NaCuTe in P4/nmm was studied in DFT (r2SCAN) (remark: has imaginary modes), where its largest imaginary phonon frequency equals -31 cm^-1, its phonon cut-off frequency ν_max equals 183 cm^-1 and its maximum longitudinal phonon frequency at the Gamma point equals 182 cm^-1. BaSrZnO3 in Cmcm was studied in DFT (r2SCAN) (remark: has imaginary modes), where its largest imaginary phonon frequency equals -41 cm^-1, its phonon cut-off frequency ν_max equals 537 cm^-1 and its maximum longitudinal phonon frequency at the Gamma point equals 537 cm^-1. La2MgCrO6 in C2/m was studied in r²SCAN+U (remark: has imaginary modes), where its largest imaginary phonon frequency equals -57 cm^-1 and its phonon cut-off frequency ν_max equals 733 cm^-1. Within DFT (r2SCAN), CaPdF4 in P2_1/c (remark: has imaginary modes) is found to have a largest imaginary phonon frequency of -37 cm^-1, a phonon cut-off frequency ν_max of 488 cm^-1 and a maximum longitudinal phonon frequency at the Gamma point of 488 cm^-1. Within DFT (r2SCAN), Lu2TiO5 in C2/c (remark: has imaginary modes) is found to have a largest imaginary phonon frequency of -121 cm^-1, a phonon cut-off frequency ν_max of 733 cm^-1 and a maximum longitudinal phonon frequency at the Gamma point of 732 cm^-1. SrSeO3 in Pnma was studied in DFT (r2SCAN) (remark: has imaginary modes), where its largest imaginary phonon frequency equals -17 cm^-1, its phonon cut-off frequency ν_max equals 821 cm^-1 and its maximum longitudinal phonon frequency at the Gamma point equals 821 cm^-1. Within r²SCAN+U, NiVAsO6 in P-31c (remark: has imaginary modes) is found to have a largest imaginary phonon frequency of -72 cm^-1 and a phonon cut-off frequency ν_max of 748 cm^-1. Within DFT (r2SCAN), Bi4O4Se3 in Amm2 (remark: has imaginary modes) is found to have a largest imaginary phonon frequency of -24 cm^-1, a phonon cut-off frequency ν_max of 493 cm^-1 and a maximum longitudinal phonon frequency at the Gamma point of 469 cm^-1.